With transition-state theory on HSE06-D3(BJ)//r2SCAN+rVV10, we obtain for the reaction O-SiH3* + glycol → O-SiH2(OCH2CH2OH)* + H2 (co-reactant's ligand exchange; following O-H* + SiH3(NiPr2) → O-SiH3* + HNiPr2; the grafted Si is bonded to one O of the surface) on α-cristobalite SiO$_{2}$(101) slab with 4.9 single Si–OH groups per square nanometer of surface (A$_{cell}$ = 1.63 nm²) (remark: r2SCAN+rVV10 missed its lab check on barriers; a higher saddle may lie on the way) a log10 of the rate of crossing the barrier in s⁻¹ (from the gas at 1 Torr, per free site, 100 °C) of -7.3, a log10 of the rate of crossing the barrier in s⁻¹ (from the gas at 1 Torr, per free site, 200 °C) of -6.1, a log10 of the rate of crossing the barrier in s⁻¹ (from the gas at 1 Torr, per free site, 300 °C) of -5.3, a log10 of the rate of crossing the barrier in s⁻¹ (from the gas at 1 Torr, per free site, 400 °C) of -4.8, a log10 of the rate constant of crossing the barrier in s⁻¹ (from the adsorbed state, 100 °C) of -6.0 and a log10 of the rate constant of crossing the barrier in s⁻¹ (from the adsorbed state, 200 °C) of -2.2.